crystal	case	theory	remark	height relative to the topmost heavy atom of the surface before adsorption [Å]
bare Ir(111)	Cl atom (bonded to Si, and to Ir of the surface; Cl-Si 2.43 Å, Cl-surface Ir 2.42 Å; one of 2 alike) of intact adsorbed SiHCl3, coverage 0.98 per nm²	r²SCAN+rVV10	partly dissociated, with a bond stretched by over 18%; at best metastable, as a reacted form is lower	2.4